Calculated properties

HSEsol predicts that Cu2Hg2In2S5Te in P1 (remark: doubtful: it includes the strain energy of another functional's geometry) has an energy of mixing from CuHgInTe3 and CuHgInS3 in the Cm structure of 19.12 meV/atom.